With a mean-field microkinetic model on optB88-vdW//rev-vdW-DF2 (worse than guessing on published processes), we obtain for thermal ALD of Ni2Si on Ni-terminated δ-Ni2Si(100) (axes b < a < c) from Ni(iPr-dad)2, then SiH4, then H2 (doses: 10 Pa for 2 s then 100 Pa for 10 s then 100 Pa for 10 s, with 5 s purges, iPr-dad: 1,4-diisopropyl-1,4-diazabutadiene) (remark: this model missed its lab check; growth from the precursor alone may be false; the model has no sink for the precursor's carbon, so any that stays limits growth; saturation is unsure, as dense layers rebuild the surface; unlimited, CVD-like growth from an endless supply of gas, off the film's composition, with solid C favoured) a net Ni growth per cycle (400 °C) of 250 atoms/nm² and a net Si growth per cycle (400 °C) of 510 atoms/nm².